rock salt Al0.83Sc0.17N whose anion sites are 6.25% O and whose cation sites are 2.08% vacant, the vacancies compensating the O, cell and ions relaxed to zero stress, single Al39Sc8N45O3 SQS cell / r²SCAN+rVV10 / V/N_cation: 17.53 Å3
α-quartz SiO2 (P3221), N on O's site next to P on Si's site, charge +1, spin 1/2, about C1 symmetry, nucleus: Si with 3 O at 1.60 Å and 1 N at 1.75 Å, 1.75 Å from the atom with the most spin / HSE06 (remark: the isotropic part lacks core polarization) / weakest principal silicon-29 hyperfine coupling: 32.5 MHz / median-magnitude eigenvalue of A(²⁹Si): 32.8 MHz / ²⁹Si HF tensor principal value Aii (largest in magnitude): 33.1 MHz
H-terminated Si0.5Ge0.5(100)-(2×1) (one H per dimer atom), Cl atom (in Cl3Ge; bonded to Ge; one of 3 alike) of reacted GeCl4 (split into Cl3Ge (on Ge) and Cl (on Si)), adsorbed at a surface density of 0.82 × 10¹⁴ per cm² / r²SCAN ΔSCF on r²SCAN+rVV10 geometries (remark: its lab check passed, but had no case like this; one random arrangement of the alloy; other products may be lower) / EB(Cl 2p3/2) (adsorbate-free surface E_vac = 0, calibrated to one experimental line): 203.60 eV
bare Ru(0001), reaction IMe → C5H7N2* + H* (by C-H scission; IMe = 1,3-dimethylimidazol-2-ylidene), 1.01 nm² cell, gas at 10 Pa / transition-state theory on optB88-vdW//r²SCAN+rVV10 (remark: r2SCAN+rVV10 missed its lab check on sticking probabilities) / Arrhenius parameter Ea for the rate constant from the adsorbed state at 250 °C: 0.53 eV / log10 of the surface reaction rate constant relative to the adsorbed state, k in s⁻¹, T = 250 °C: 9.2 / log10(k_rev/s⁻¹) at 250 °C: 4.2 / log10 of the reaction probability per impingement at T = 250 °C: 0.0
wurtzite AlN doped with 16.7% In on the cation sites, (0001) film under +3% biaxial strain, one quasirandom Al40In8N48 supercell, lowest of the unconstrained polarization-reversal paths found, 48 f.u. reversed / HSE06 on r²SCAN+rVV10 geometries (remark: not checked against measurements) / barrier height for polarization switching: 77.6 meV per formula unit
HfBr4 adsorbed on hydroxylated α-Al2O3(0001), with 15.3 bridging OH per nm², coverage 0.73 per nm², intact / RPBE-D3//r²SCAN+rVV10 (remark: not checked against measurements) / adsorption energy, defined as E(adsorbate/surface) − E(surface) − E(free adsorbate): -2.32 eV
non-crystalline In-Zn oxide of metal composition In:Zn = 1:1, O atom (of a hydroxyl; neighbours In at 2.15 Å (which has 6 O), In at 2.16 Å (5 O), In at 2.64 Å (6 O); H at 0.970 Å; 0.97 Å from the defect) at interstitial H (charge +1; as a hydroxyl; nearest metals In at 2.5 Å, In at 2.6 Å, In at 2.9 Å, In at 3.2 Å and Zn at 3.2 Å) / r²SCAN ΔSCF (remark: a learned potential made the glass; includes a lasting rearrangement of the glass; without the cell's charged background, about 0.2 eV higher per unit of positive charge) / oxygen 1s core-level binding energy minus its mean value in the film without defects: 2.15 eV
two-atom system of uncharged He and Ag in free space, lowest state found, referenced to the free atoms / scalar-relativistic Hartree-Fock (remark: not checked against measurements) / energy relative to the separated atoms at R = 0.7 Å: 71.71 eV / energy relative to the separated atoms at R = 0.8 Å: 45.08 eV / energy relative to the separated atoms at R = 0.9 Å: 28.91 eV / energy relative to the separated atoms at R = 1 Å: 18.69 eV / energy relative to the separated atoms at R = 1.1 Å: 12.17 eV / energy relative to the separated atoms at R = 1.2 Å: 8.007 eV
monoclinic P21/c ZrO2 with 6.25% cation-site Sc doping and 1.56% of O sites vacant for charge compensation, in-plane lattice fixed to the polar phase's (001) plane at -1% biaxial strain, most stable orientation of this phase, one Zr30Sc2O63 special quasirandom structure / PBEsol (remark: not checked against measurements) / relative energy with respect to the ferroelectric Pca2_1 film: -41.9 meV per formula unit
SiMe3F adsorbed on amorphous HfO2 with 6.7 OH per nm², not dissociated, surface concentration 0.84E14 cm-2 / r²SCAN+rVV10 (remark: one small patch, and a learned potential made the glass) / energy cost of deforming the surface to its adsorbed geometry: 0.11 eV / deformation energy of the adsorbate: 0.08 eV / interaction energy between the deformed adsorbate and the deformed surface: -1.08 eV / nonlocal vdW term of the adsorption energy: -0.42 eV
reaction Sc(N(CH3)2)3(g) + 6 [AlH(CH3)2]2(g) → Al3Sc(s) + 9 Al(CH3)3(g) + 3 HCN(g) + 9 H2(g) / ωB97M(2) with measured sublimation enthalpies and rev-vdW-DF2's formation energy of the solid (remark: the same calculation in ωB97M-V missed its lab check) / change in enthalpy on reaction, ΔH, at 298 K: 6.99 eV
(111)-oriented SrTiO3/BaTiO3 perovskite superlattice, 1/1 cation-layer stacking, stress-free, R3m symmetry, apc ≤ bpc ≤ cpc / r²SCAN+rVV10 (remark: not checked against measurements) / lattice parameter a: 3.952 angstrom / unit cell parameter b: 3.952 angstrom / c-axis lattice constant: 3.952 angstrom / unit-cell volume per formula unit (V/Z): 61.72 Å3 / average bond angle at the anions bridging octahedra: 174.0 degrees / largest absolute difference between a cell angle and 90°: 0.1 degrees
clean Si0.75Ge0.25(001)-2×1, band of the Si-Si stretch of SiH2 bonded to Si (one mode per cell) at the reacting site after the step Si2H6(g) → Si2H5* + H* (at the two atoms of one dimer (bare Si and bare Si)), 2.4 nm² cell / rev-vdW-DF2 (remark: not checked against measurements; the product may have lower forms) / out-of-plane IR intensity per cell: 1.1 km/mol
polar orthorhombic (Pca21) Hf0.5Zr0.5O2 with uncompensated vacancies on 3.12% of the O sites, (001) film at 0% biaxial strain, one quasi-random Hf16Zr16O62 cell, single domain, axis 1 the long one and 3 along the polarization as counted from fluorite / LDA (remark: not checked against measurements) / e33 piezoelectric coefficient: -1.97 C/m2 / e31 piezoelectric coefficient: -1.10 C/m2 / e32 piezoelectric coefficient: -1.48 C/m2 / e15 piezoelectric coefficient: -0.15 C/m2 / e24 piezoelectric coefficient: 0.73 C/m2
3C-SiC (F-43m), Ba on Si's site, charge +2, 4 unpaired electrons, no free-carrier scattering, 1e20 defects/cm³ / r²SCAN + T-matrix and Boltzmann transport (remark: this method missed its lab check on dopants that give free carriers; the defect's scattering is probably a little low; leaves out scattering by the defect's spin or reorientation; may not be converged in the phonon mesh) / lattice thermal conductivity at room temperature with a boundary scattering length of 20 nm: 29.2 W/m·K / lattice thermal conductivity at room temperature with a boundary scattering length of 100 nm: 63.0 W/m·K / lattice thermal conductivity at room temperature with a boundary scattering length of 1000 nm: 98.1 W/m·K
Si-terminated PtSi(011) slab (axes b < a < c) carrying adsorbed SiH3Cl / detailed balance with unit sticking on r²SCAN+rVV10//rev-vdW-DF2 (remark: the same calculation in rev-vdW-DF2 missed its lab check on binding energies) / log10 of the rate constant for desorption in s⁻¹ at 200 °C: 11.7 / log10 of the rate constant for desorption in s⁻¹ at 300 °C: 12.2 / log10 of the rate constant for desorption in s⁻¹ at 400 °C: 12.5
wurtzite GaN co-doped with Mg (4.17% of cation sites) and Si (4.17% of cation sites), cell and ions relaxed to zero stress, single Ga44Mg2Si2N48 SQS cell / HSE06 (remark: not checked against measurements) / kt2 (electromechanical coupling): 1.7 %
SrPtIn2 (Cmcm), r2SCAN structure, axes a < c < b / PBEsol + Boltzmann transport with a constant relaxation time (remark: the same calculation in r2SCAN missed its lab check on Hall coefficients for a constant mean free path) / ordinary low-field Hall coefficient RH for B ∥ a at 295 K (negative for electrons): -4.66 ×10⁻¹⁰ m³/C / weak-field ordinary Hall coefficient at 295 K with the magnetic field along the b axis: 2.44 ×10⁻¹⁰ m³/C / weak-field ordinary Hall constant at 295 K for a c-axis field (positive if hole-like): -0.919 ×10⁻¹⁰ m³/C / ordinary ⟨RH⟩ (295 K, B → 0, orientation average): -1.04 ×10⁻¹⁰ m³/C
bond scission of adsorbed CH3CH2CH2CH3 that gives CH3CH2CH2CH2* and H* on molybdenum (110) / r²SCAN+rVV10//rev-vdW-DF2 (remark: not checked against measurements) / energy change of the surface reaction, each species adsorbed on its own: -0.90 eV
hydroxylated monoclinic ZrO2(-111), with 4.5 bridging OH per nm², reaction O-H* + Mo(PhEt)2 → O-Mo(PhEt)(PhEt·H)* (Mo(PhEt)2 = bis(ethylbenzene)molybdenum), 1.33 nm² cell, gas at 10 Pa / transition-state theory on rev-vdW-DF2//r²SCAN+rVV10 (remark: this method missed its lab check on sticking probabilities; a lower path may exist; the product can fall back, so it assumes a further step that takes 1 s; with estimated vibrations) / log10(net TOF / s⁻¹) at 150 °C, without competing reactions: -10.5 / log10(net TOF / s⁻¹) at 250 °C, without competing reactions: -11.3 / log10(net TOF / s⁻¹) at 350 °C, without competing reactions: -11.9 / log10(net TOF / s⁻¹) at 450 °C, without competing reactions: -12.2
the gas-phase dissociation BCl3(SMe2) → BCl3 + Me2S / r²SCAN-D4//ωB97X-D3(BJ) (remark: not checked against measurements) / D_0: 0.68 eV
single Ga atom on unsupported single-vacancy (SV) graphene, one C removed and the 3 vacancy-edge atoms exchanged for N / rev-vdW-DF2 on r²SCAN+rVV10 geometries (remark: the same calculation in r2SCAN+rVV10 missed its lab check) / binding energy at the global-minimum site with respect to the free atom, positive if bound: 4.28 eV / ΔETS for atom permeation, referenced to the gas-phase atom: -0.92 eV / most favorable site energy, adatom on the perfect sheet as reference: -3.27 eV / ETS for penetration vs. adatom on the pristine sheet: 0.09 eV
non-crystalline In-Ga oxide of metal composition In:Ga = 1:5, In atom (neighbours O at 2.14, 2.16, 2.18, 2.20 and 2.25 Å; nearest metal Ga at 2.96 Å; 2.13 Å from the defect) with the most spin in its sphere at an O vacancy (charge +1; the missing O was bonded to 1 In and 2 Ga; nearest metals Ga at 2.1 Å, In at 2.1 Å, Ga at 2.6 Å, Ga at 2.9 Å and Ga at 3.4 Å) / LAK on r²SCAN geometries (remark: not checked against measurements; a learned potential made the glass; it may ionize in a larger cell; the isotropic part lacks core polarization; this form is never the stable one in HSE06) / isotropic hyperfine parameter a for In-115: 2714 MHz / ¹¹⁵In A-tensor principal value (smallest by absolute value): 2667 MHz / principal ¹¹⁵In hyperfine coupling constant of intermediate magnitude: 2671 MHz / ¹¹⁵In A-tensor principal value (largest by absolute value): 2805 MHz
InGaZnO4 (P2/m), Al on Ga's site next to Sn on In's site, Ga and Zn ordered in rows, charge +1, on the In site with 6 O at 2.17 to 2.23 Å, atom: O with 1 Al at 1.94 Å, 1 Sn at 2.13 Å and 2 In at 2.27 Å, 1.9 Å from the defect / PBEsol ΔSCF on r²SCAN geometries (remark: such values missed their lab check) / oxygen 1s core-electron binding energy minus its value at the same site in the defect-free lattice: 0.51 eV / O 1s BE shift referenced to the mean over O sites in the pristine host: 0.39 eV